Calculated properties

Formula	Space group	Case	Functional	Remark	Isotropic ¹⁷⁷Hf hyperfine coupling a [MHz]	Axial ¹⁷⁷Hf hyperfine coupling b (A∥ = a + 2b) [MHz]
monoclinic hafnia	P21/c	indium on the hafnium site adjacent to fluorine on the oxygen site, charge -1, spin 1/2, on the O site with 3 Hf at a mean 2.08 Å, about C1 symmetry, nucleus: Hf with 7 O at 2.06 to 2.24 Å, 4.01 Å from the atom with the most spin	r²SCAN on HSE06 geometries	this charge is never the stable one; the isotropic part lacks core polarization	6.09	0.66